First-principles data

We ran DFT-r2SCAN on W6SnPb (F4_132, cubic) (superlattice with a 2 + 2 repeat) and found that its mean atomic volume is 17.0 A^3/atom. When Ag2In2SeSTe2 (R3m, rhombohedral) (superlattice with a 2 + 2 repeat) is calculated with MACE-MPA-0 (machine-learned potential), the E_f is -0.28 eV/atom. When a nanosheet of Ta2CSeTe is calculated with LDA (VWN), the electronic DOS in a window of about ±0.2 eV centered on the Fermi energy is 0.193 states/eV per atom. When HfMn4Zn (F-43m, cubic) is calculated with DFT-PBEsol, the mean atomic volume is 12.5 A^3/atom. We ran DFT (LDA) on Cs2BaSrSb2 (Pmma, orthorhombic) (superlattice with a 2 + 2 repeat) and found that its electron band mass is 0.20 mₑ. When TiRh2 (C2/m, monoclinic) is calculated with DFT-r2SCAN, the ρ_calc is 9.848 g cm⁻³, the mean nearest-neighbor separation is 2.636 Å, the lattice parameter a is 8.496 Å, the lattice constant b is 3.870 Å, the unit-cell parameter c is 5.360 Å and the interaxial angle β in the conventional cell is 103.8 °. When DyH3 (P6_3/mmc, hexagonal) is calculated with MACE-MPA-0 (machine-learned potential), the Hill shear modulus is 67.40 GPa, the VRH Young's modulus is 163.9 GPa, the elastic constant C11 is 230.8 GPa, the elastic constant C12 is 68.05 GPa, the elastic constant C13 is 20.87 GPa and the elastic constant C33 is 196.0 GPa. We ran DFT-HSE06 on K2AlRhSeS3 (Cm, monoclinic) (superlattice with a 2 + 2 repeat) and found that its calculated VBM–CBM gap is 2.57 eV. When TaNbRu2Co2Al2 (P-4m2, tetragonal) (superlattice with a 2 + 2 repeat) is calculated with MACE-MPA-0 (machine-learned potential), the E_f is -0.52 eV/atom. When Ca2Mg2TaNbN6 (P1, triclinic) (superlattice with a 2 + 2 repeat) is calculated with DFT-HSE06, the mean atomic volume is 13.9 A^3/atom. We ran PET-OMat-S (machine-learned potential) on Ni2Pd2Si (Cmm2, orthorhombic) (superlattice with a 2 + 2 repeat) and found that its bulk modulus B0 is 163 GPa. We ran DFT-r2SCAN on Ag2ZnGeTe4 (I-4, tetragonal) and found that its electron band mass is 0.06 mₑ. We ran r2SCAN+SOC on Ir2Sn2SeS (P-1) (4 + 4 superlattice) and found that its mean atomic volume is 19.6 A^3/atom. We ran HSE06+BSE on a nanosheet of PbSnSe2 and found that its binding energy of the first direct exciton is 0.404 eV and its optical gap (lowest bright exciton) is 1.138 eV. When CrZrTaC3 (Imm2) is calculated with optPBE-vdW, the electronic DOS in a window of about ±0.4 eV centered on the Fermi energy is 0.447 states/eV per atom, the spin polarization near EF is 37.57 % and the maximum local spin moment is 1.978 μ_B. We ran DFT-HSE06 on InGaP2 (P-421m) (2 + 2 superlattice) and found that its calculated VBM–CBM gap is 1.95 eV. When InGaP2 (phase not stated) is measured, the band gap is 1.8 eV.